formula  symmetry  system  functional  remark  result
VHfTaS6  #148  R-3 ordered phase, 0% dissimilar pairs  rev-vdW-DF2  -  average volume per atom 19.5 Å3/atom
Co3Pt2Fe3  #166  -  EAM (force field)  without LO-TO splitting  maximum zone-center phonon frequency (no LO-TO splitting) 291 cm⁻¹
SiCl2F3I  Cmce  at 0.5 GPa  rVV10  -  average volume per atom 21.7 Å3/atom
niobium subcarbide  #164  +1% isotropic strain within the (11-20) plane  HSEsol  -  density of states within about 0.2 eV of the Fermi energy 0.215 states/eV per atom; mean magnitude of the group velocity on the Fermi surface 3.556 10⁵ m/s; total energy per atom referenced to zero strain 3.861 meV atom⁻¹; average in-plane normal stress (+ tensile, − compressive) 4.709 GPa